Calculations on orthorhombic MgPa2O6 (magnesium protactinium oxide) [Immm] (element: Mg) with harmonic phonons in HSE06 (as a correction to r2SCAN's) yield a HSE06 frequency of the softest zone-centre optic mode (negative when imaginary) of 79 cm^-1, a highest Γ-point phonon frequency without LO-TO splitting (HSE06) of 685 cm^-1, a phonon ω_min over cell-doubling q (HSE06, < 0 if imaginary) of -137 cm^-1, a minimum phonon frequency ω_min from the HSE06 hybrid functional (negative if imaginary, otherwise 0) of -137 cm^-1 and a highest phonon wavenumber from the HSE06 hybrid functional of 708 cm^-1. Calculations on orthorhombic PaNbO5 (protactinium niobium oxide) [Pnma] (element: O) with harmonic phonons in HSE06 (as a correction to r2SCAN's) yield a HSE06 frequency of the softest zone-centre optic mode (negative when imaginary) of 50 cm^-1, a highest Γ-point phonon frequency without LO-TO splitting (HSE06) of 918 cm^-1, a phonon ω_min over cell-doubling q (HSE06, < 0 if imaginary) of 41 cm^-1, a minimum phonon frequency ω_min from the HSE06 hybrid functional (negative if imaginary, otherwise 0) of 0 cm^-1, a highest phonon wavenumber from the HSE06 hybrid functional of 919 cm^-1 and a mean phonon wavenumber at the HSE06 level of 331 cm^-1.